| crystal | case | functional | remark | result |
|---|---|---|---|---|
| reaction Ru(acac)(CO)* → Ru(acac)* + CO* on Al-terminated RuAl(100) | acac: acetylacetonate | optB88-vdW//rev-vdW-DF2 | the same calculation in rev-vdW-DF2 missed its lab check; the saddle has no imaginary mode on a rigid slab; the barrier may be too low, as DFT didn't follow the whole path | activation barrier from the adsorbed reactant 2.37 eV |
| SiHF3/Mo(321) | - | rev-vdW-DF2 | this method missed its lab check; some starts fell apart, so it may be short-lived | adsorption energy (negative if bound) -0.37 eV; formation energy (against HF(g), SiH4(g) and H2(g)) -4.28 eV |
| fcc Cu symmetric tilt Σ5 (210)/[001] GB with Se solute | solute coverage of one atom per 0.86 nm² | DFT-r2SCAN | only its sign was checked against measurements | Rice-Wang change in the work of separation per solute atom (negative if embrittling) (solute left where the cleavage finds it) -1.62 eV; change in the work of separation per area (solute left where the cleavage finds it) -0.30 J/m² |
| non-crystalline In–Ga–Zn oxide with [In]:[Ga]:[Zn] = 1:3:2 | O atom (bonded to 2 Ga and 1 Zn at 1.84 to 1.95 Å), melt-quench model no. 1, without defects | r2SCAN with semicore states | such values missed their lab check; a learned potential made the glass | quadrupole coupling C_Q of ¹⁷O -2.71 MHz |
| Si3N4 on Si(001) | Si atom (bonded to 1 N at 1.87 Å and 3 Si at 2.35 to 2.43 Å; 1.9 Å from the defect's centre; 2.3 Å into the Si from the interface) at an N dangling bond (backed by two Si) (charge +1; 0.7 Å into the Si from the interface) in a stack | DFT-HSE06 | one small model of the interface | intrinsic-atomic-orbital (IAO) charge of Si (ground state) 0.32 e |
| gaseous Mo(CO)(NH3) | name: ammine(carbonyl)molybdenum | binary-encounter-Bethe (BEB) theory on Hartree-Fock orbitals with an ωB97M-V threshold | not checked against measurements; Hartree-Fock's electronic state may differ from DFT's | total electron-impact ionization cross section at 50 eV 11.9 Å²; total electron-impact ionization cross section at 70 eV 12.5 Å²; total electron-impact ionization cross section at 100 eV 12.1 Å²; total electron-impact ionization cross section at 200 eV 9.69 Å²; total electron-impact ionization cross section at 500 eV 5.77 Å²; total electron-impact ionization cross section at 1000 eV 3.52 Å² |
| protolytic equilibrium [Zn(C6H6O7)(H2O)3] ⇌ [Zn(C6H5O7)(H2O)3]⁻ + H⁺ in aqueous medium | ligand, in any protonation state: citrate | r2SCAN-D4/SMD//B3LYP-D4 with no outer waters and a literature proton hydration energy | the same calculation in ωB97M-V/SMD missed its lab check; the method's mean absolute error on like measurements is 4.0 log units | pKa at 25 °C 2.3 |
| otherwise H-covered 4H-SiC(0001) with bilayer steps | reaction C3H8(g) → CH(CH3)2* + H* (dissociative adsorption; CH(CH3)2 goes to the Si atom and H to the C atom) at an atom of a step's edge and a top atom bonded to it (bare C and bare Si), 2.62 nm² cell | r2SCAN+rVV10 | - | zero-point correction to the activation barrier (from the adsorbed state) -0.11 eV; zero-point correction to the transition-state energy (relative to the separated reactants) -0.14 eV; zero-point correction to the adsorption energy before reaction -0.02 eV; zero-point correction to the reaction energy (from the separated reactants to the product) 0.00 eV |